DFT results

* organosilicate glass (SiCOH) with CH3/Si = 1 (Si22C22O33H66 model), reaction Si-CH3 + NH3 → Si-NH2 + CH4 of one molecule with one Si-CH3 bond, one typical bond, r = 1.84 Å, θ(Si–C–X) = 109°/111°/113°, nearest neighbors of attacked Si: 3 O and 1 C, of leaving C: 3 H and 1 Si: r2SCAN on r2SCAN+rVV10 geometries (remark: not checked against measurements; the glass is a bond-switching model; other bonds change too) ΔE(free molecule + empty glass → pre-reaction complex) 0.59 eV